At the PET-OMat-S+D3(BJ) (machine-learned potential) level, a sheet of Bi2STeI2 [Pm] (2 layers) shows a cleavage energy of 0.25 J m⁻².

At the WC level, CaMgMo2O8 [P422] shows a calculated Eg of 2.39 eV.

At the DFT-HSE06 level, Cd3Mg3Se5Te [Cm] shows a crystal density of 4.495 g cm⁻³, a nearest-neighbor distance averaged over all atoms of 2.610 Å, a lattice parameter along the a axis of 14.32 Å, a unit cell dimension b of 4.338 Å, a unit-cell parameter c of 12.24 Å and a lattice parameter β (conventional cell) of 115.0 degrees.

According to DFT (LDA), Hg2Zn3S4Se [I-4m2] has a me* of 0.07 m0.

At the DFT-PBEsol level, Zr4Cu3 [I4/mmm] shows a mean atomic volume of 17.6 A^3/atom.

According to LAK, a (11-20)-oriented FrCrSe2 surface [R-3m] (7.7-Å-thick slab) has a max. atomic spin moment ms of 3.305 μ_B.

According to DFT-r2SCAN, a (100)-oriented Hg3STe2 surface [I-4m2] (4.5-Å-thick slab) has an electron affinity (EA) of 4.15 eV.

According to r2SCAN+D3(BJ), a sheet of ScSbSe3 [P2_1/m] (layer number N = 1) has an ionisation energy of 5.54 eV.

At the DFT-HSE06 level, a substitutional selenium impurity at the antimony site (SeSb) in Ba2HgSbBi [Cmc2_1] (1 in every 6 substituted) shows a calculated maximum gap around the Fermi energy of 0.247 eV and a calculated electronic gap between occupied and empty levels of 0.000 eV.

According to DFT-HSE06, LiInSi2O6 [C2/c] has a calculated maximum gap around the Fermi energy of 5.705 eV and a calculated electronic gap between occupied and empty levels of 5.705 eV.

According to r2SCAN+rVV10+SOC, a substitutional vanadium impurity at the hafnium site (14-fold site) in Hf4NiGe4 [C2/m] (1 in every 12 substituted) (remark: doubtful: it includes the strain energy of another functional's geometry) has a substitution energy E_sub of 1.57 eV.

According to DFT-r2SCAN, tetragonal SrCuO2 has a lattice parameter along the a axis of 3.906 Å and a unit-cell parameter c of 3.449 Å. In experiments on SrCuO2 (P4/mmm), a = 3.93, c = 3.43 Å (tetragonal).

According to PBEsol+DMFT, a substitutional silver impurity at the germanium site (AgGe) in Mn3Ge [P6_3/mmc] (with 25% silver) has a long-time d-shell moment in the paramagnet (maximum over sites) of 1.599 μ_B and a max. d-shell μ_inst of 2.460 μ_B.

According to HSE06+D3(BJ), 1T''-vanadium ditelluride has a N(E) within ~0.2 eV of EF of 0.257 states/eV per atom, a spin polarisation of the electronic states near the Fermi level of -13.76 % and a max. atomic spin moment ms of 2.174 μ_B.

At the DFT-r2SCAN level, a substitutional silver impurity at the cadmium site (AgCd) in cubic rubidium cadmium fluoride (1 in every 7 substituted) shows a total spin magnetic moment of the cell of 1 μ_B and a max. atomic spin moment ms of 0.559 μ_B.

According to DFT-r2SCAN, a substitutional gallium impurity at the mercury site (GaHg) (9-fold site) in Ca5Hg3 [Fmmm] (1 in every 12 substituted) has a lattice parameter along the a axis of 11.37 Å, a unit cell dimension b of 11.52 Å, a unit-cell parameter c of 14.96 Å, a mean distance between the dopant and its 9 nearest neighbours of 3.150 Å and an atomic volume change ΔΩ/Ω0 of -0.454 %.

At the B3LYP level, Te substituting for Sc in YScO3 [Pnma] (1 in 8) (remark: doubtful: this method may have relaxed the cell to another structure than the given one) shows a calculated maximum gap around the Fermi energy of 1.779 eV, a calculated electronic gap between occupied and empty levels of 1.779 eV and a max. atomic spin moment ms of 0.259 μ_B. Measurements on YScO3 (phase not stated) find a band gap of 5.8 eV (film, co-sputtered on Ge).

At the MACE-MPA-0 (machine-learned potential) level, Sn2Ge3Se2Te3 [R3m] shows a ΔEf of -0.22 eV/atom.

At the HSE03 level, a neutral tin monovacancy (VSn) in ZrPdSn [P6_3/mmc] (supercell of 36 atoms) shows a N(E) within ~0.4 eV of EF of 0.423 states/eV per atom.

At the DFT-r2SCAN level, a (10-11) film of Ti3In2 (about 8 Å thick ({411} on the underlying cubic axes)) (remark: doubtful) shows a workfunction of 4.20 eV.

According to DFT-PBEsol, a substitutional zinc impurity at the aluminum site (ZnAl) in B1 aluminum nitride (1 in every 16 substituted) has a substitution energy E_sub of 4.53 eV.

At the DFT-r2SCAN level, the (10-10) surface of CoPdSn2 [P-3m1] (10.2 Å film) shows a workfunction of 4.24 eV.

According to rMS-RPBEl, Ti substituting for Si in Si [Ia-3] (1 in 64) has a calculated electronic gap between occupied and empty levels of 0.078 eV.

At the DFT (LDA) level, the (11-20) surface of AcScTeO6 [P312] (10.7 Å film) shows an ionisation energy of 6.87 eV.

According to DFT-PBEsol, Mn substituting for Pt in L12 TiPt3 [Pm-3m] (1 in 24) has a N(E) within ~0.4 eV of EF of 0.605 states/eV per atom, a spin polarisation of the electronic states near the Fermi level of -22.34 % and a max. atomic spin moment ms of 2.490 μ_B.

At the MACE-MPA-0 (machine-learned potential) level, MgCd3S3Se [Pmmm] shows a B0 of 70 GPa.

According to DFT-PBEsol, a substitutional zinc impurity at the aluminum site (ZnAl) (12-fold site) in ZrRhAl5 [P4/mmm] (with 10% zinc) has a N(E) within ~0.4 eV of EF of 0.272 states/eV per atom.

According to DFT-HSE06, a neutral K-on-Rb antisite in Cs4RbKSb2 [P-6m2] (32-atom cell) has a calculated maximum gap around the Fermi energy of 0.674 eV and a calculated electronic gap between occupied and empty levels of 0.674 eV.

At the r2SCAN+D3(BJ)-ATM level, MgBeSe2 [Cm] shows a mean atomic volume of 21.1 A^3/atom.

At the rVV10 level, a sheet of TaWS3Se [Cm] (layer count 2) shows a cleavage energy of 0.50 J m⁻².

According to DFT-HSE06, a (100)-oriented CaZn2GaAl surface [I-4m2] (6.1-Å-thick slab) has a N(E) within ~0.2 eV of EF of 0.474 states/eV per atom.

At the DFT-PBEsol level, a (010)-oriented SmSeO3Cl surface [Pnma] (3.6-Å-thick slab) shows a max. atomic spin moment ms of 4.952 μ_B.